{"formula": "diffusion of the pair of substitutional Ti and a vacancy on Al sites along the coincidence interface of Al3Sc(111) with O-terminated α-quartz SiO2(0001)", "case": "matched at 3:4 surface cells, rotated by 30°, SiO2 strained by 1.7% and 1.7%", "xc": "PBEsol", "remark": "the same calculation in r2SCAN missed its lab check; an idealized interface; not relaxed in its magnetic state; a lower structure may exist", "segregation energy relative to the same defect in bulk Al₃Sc (negative = favourable) [eV]": -2.18}
{"formula": "diffusion of the pair of substitutional P and a vacancy on Al sites along the Σ5 (310)[001] symmetric tilt grain boundary in L12 Al3Sc", "xc": "PBEsol", "remark": "not checked against measurements", "segregation energy relative to the same defect in bulk Al₃Sc (negative = favourable) [eV]": -1.96}
{"formula": "diffusion of the interstitial H along the coincidence interface of Al3Sc(111) with N-terminated TiN(111)", "case": "matched at 1:4 surface cells, rotated by 0°, TiN strained by -3.4% and -3.4%", "xc": "PBEsol", "remark": "the same calculation in r2SCAN missed its lab check; an idealized interface", "segregation energy relative to the same defect in bulk Al₃Sc (negative = favourable) [eV]": -0.77}